When an ordered monolayer of the phosphonic acid C6H6F9O3P (R-PO(OH)2 → RPO3H* + ½ H2, R = 1H,1H,2H,2H-perfluorohexyl) on bare (0001)-oriented ruthenium surface (2.27 molecules per square nanometre, with 1 in the computational cell) is calculated with rev-vdW-DF2 (remark: this kind of calculation missed its lab check; such changes were mostly too negative), the work function shift ΔΦ on coating is -1.72 eV.